Formula & Space group & Functional & Mean effective mass m* of the heavier charge carrier [m₀] \\
\hline
monoclinic Ba1 S2 Sn1 & P21/c, monoclinic & r2SCAN+rVV10 & 0.92 \\
Ge4Se3S & Pm & r2SCAN+rVV10 & 1.06 \\
orthorhombic O2 Sb2 Sr5 & Pbam, orthorhombic & r2SCAN+rVV10 & 0.42 \\